Compound & Case & Theory & Remark & Initial-state Al 2p binding-energy shift from the perfect crystal (one atom 2.8 Å from the defect's centre) [eV] & Initial-state Al 2p binding-energy shift from the perfect crystal (one atom 3.8 Å from the defect's centre) [eV] & Initial-state Al 2p binding-energy shift from the perfect crystal (mean over 2 atoms 4.1 Å from the defect's centre) [eV] & Initial-state Al 2p binding-energy shift from the perfect crystal (mean over 2 atoms 4.4 Å from the defect's centre) [eV] \\
\hline
aluminum nitride & titanium-for-aluminum substitution complexed with an yttrium-for-aluminum substitution, charge state +1 & r2SCAN meta-GGA & such values missed their lab check, which had only other elements & 0.45 & 0.79 & 0.50 & 0.56 \\